Calculated properties

compound; symmetry; case; method; remark; result; expt.
FeTiO3F; No. 76; -; r²SCAN+U; -; "site magnetic moment (max.) 3.94 μ_B; saturation magnetisation μ_0M_s 0.00 T; magnetic energy difference ΔE = E_other − E_FM (lowest-energy other order) -119 meV per magnetic atom"; -
Y2O3; R-3c; no spin; r²SCAN+U; -; mass density 5.15 g/cm^3; Y2O3 (cubic, Mn2O3 type, Ia-3): density = 5.01 g/cm³ (X-ray cell dimensions)
W2Re10C7; No. 166; -; DFT (r2SCAN); -; V/N 11.3 Å³/atom; -
AcFe4Al8; No. 139; -; DFT (r2SCAN); -; compression modulus 102 GPa; -
spinel Cu2GeO4; No. 141; -; r²SCAN+U; -; net moment per magnetic atom from an unconstrained noncollinear calculation 0.00 μ_B; -
B6P; Cmcm; -; DFT (r2SCAN); -; "mass density 2.60 g/cm^3; energy above the convex hull of competing phases 10 meV/atom; energy of cohesion 6.11 eV atom⁻¹"; B6P (R-3m): density = 2.6 g/cm³ (crystal or theoretical maximum density)
V2GaSn; No. 65; -; DFT (r2SCAN); -; formation energy per atom -0.10 eV atom⁻¹; -
1T-Sc2CCl2; No. 164; -; DFT (r2SCAN); -; "mass density 3.06 g/cm^3; energy above the convex hull of competing phases -60 meV/atom; energy of cohesion 5.48 eV atom⁻¹"; -
Fe2Nb4O13; No. 12; -; hybrid DFT (HSE06); -; theoretical minimum vertical gap between the valence and conduction bands 3.87 eV; -
ZnAt2; P-3m1; -; DFT (r2SCAN); -; V/N 36.7 Å³/atom; -
W4Tc; I4/m; -; revTPSS; -; "mass density 18.00 g/cm^3; total DOS at the Fermi energy 0.69 per eV per atom"; -
rubidium tetrahydroborate; No. 137; -; DFT (r2SCAN); -; "modulus of elasticity in shear 8 GPa; Young modulus 20 GPa"; -
Mn2CuAl; No. 225; (331)-oriented surface; DFT (r2SCAN); -; surface energy γ 1.77 J/m2; -
FeBe2; No. 227; (111)-oriented surface; DFT (r2SCAN); -; surface energy γ 2.84 J/m2; -
Zn2BeSe3; No. 36; -; r²SCAN+rVV10; -; net magnetic moment μ 0.00 μ_B/atom; -
BiGeTe3; No. 162; -; r²SCAN+rVV10; -; "mass density 6.48 g/cm^3; energy above the convex hull of competing phases -28 meV/atom; energy of cohesion 3.01 eV atom⁻¹"; -
Au2RuMoO6; P21/m; -; r²SCAN+U; -; "mass density 6.91 g/cm^3; energy above the convex hull of competing phases 115 meV/atom"; -
LaNbF7; C2/m; -; r²SCAN+rVV10; -; formation energy per atom -3.80 eV atom⁻¹; -
CrRuTcO6; No. 146; -; r²SCAN+U; -; compression modulus 162 GPa; -
Cu6InP3; P4/mmm; -; r²SCAN+rVV10; -; "mass density 6.36 g/cm^3; energy above the convex hull of competing phases 238 meV/atom; energy of cohesion 3.71 eV atom⁻¹; total DOS at the Fermi energy 0.36 per eV per atom"; -
MoFeSi; No. 40; -; DFT (r2SCAN); -; V/N 12.3 Å³/atom; -
CrMo2O6; Pnnm; -; r²SCAN+U; -; "site magnetic moment (max.) 2.43 μ_B; saturation magnetisation μ_0M_s 0.71 T; Fermi-level spin polarization magnitude 100 %; magnetic energy difference ΔE = E_other − E_FM (lowest-energy other order) 9 meV per magnetic atom"; -
α-gallium trifluoride; -; (11-26)-oriented surface; DFT (r2SCAN); -; surface energy γ 0.89 J/m2; -
orthorhombic Gd2TiO5; -; -; DFT (r2SCAN); not an altermagnet; "maximum spin polarization of the current over all directions 0.00 %; maximum altermagnetic splitting ΔE_max 0.00 eV; average altermagnetic (AM) splitting of opposite-spin bands 0.000 eV"; -